[ωB97M-V/C-PCM//B3LYP-D4] the aqueous cleavage of the Si-N bond of Si(NHSiH3)(NH2)2-NHSiH3 (a cluster model of silicon nitride) by HF2⁻, 3 further explicit waters, etchant at 1 mol/L, associative path (remark: this method missed its lab check): free energy ΔG of the fourth reaction intermediate referenced to infinitely separated reactants (adduct, 25 °C) = 26.7 kJ mol⁻¹, ΔG of the fifth intermediate (adduct) vs. separated reactants at 25 °C = 26.9 kJ mol⁻¹, Gibbs free energy of the fourth transition state (Si-N bond cleavage) relative to the separated reactants at 25 °C = 26.1 kJ mol⁻¹, G_rel of the product complex (25 °C, reference: infinitely separated reactants) = -28.2 kJ mol⁻¹
[ωB97M-V/C-PCM//B3LYP-D4] HF-mediated Ge–Sn bond scission in the GeSn model cluster GeF3-SnH3 in water, with 3 extra explicit water molecules and 1 M etchant, via an associative route (remark: this method missed its lab check): Gibbs energy of the fourth intermediate relative to the separated reactants (with the bond broken and a new group on the center, 25 °C) = 177.1 kJ/mol, G_rel of the product complex (25 °C, reference: infinitely separated reactants) = 17.9 kJ mol⁻¹
[r2SCAN-D4/SMD//B3LYP-D4] Si–O bond-breaking reaction of the SiO2 model cluster SiF3-OSi(OH)3 with HF and H3PO4 in water, microsolvated by 3 additional H2O, c(preassociated etchant) = 1 mol/L, associative path (remark: this method missed its lab check): free energy ΔG of the fourth reaction intermediate referenced to infinitely separated reactants (adduct, 25 °C) = 19.6 kJ mol⁻¹, ΔG of TS5 (Si–O cleavage) vs. separated reactants at 25 °C = 25.6 kJ mol⁻¹, G_rel of the product complex (25 °C, reference: infinitely separated reactants) = 8.1 kJ mol⁻¹
[ωB97M-V/SMD//B3LYP-D4] the aqueous cleavage of the Si-O bond of Si(OH)3-OB(OH)3⁻ (a cluster model of borosilicate glass) by HF with H3O⁺, 3 further explicit waters, etchant at 1 mol/L, its parts already together, associative path (remark: this method missed its lab check): free energy ΔG of the fourth reaction intermediate referenced to infinitely separated reactants (adduct, 25 °C) = -29.4 kJ mol⁻¹, ΔG of TS5 (Si–O cleavage) vs. separated reactants at 25 °C = -17.3 kJ mol⁻¹, G_rel of the product complex (25 °C, reference: infinitely separated reactants) = -46.6 kJ mol⁻¹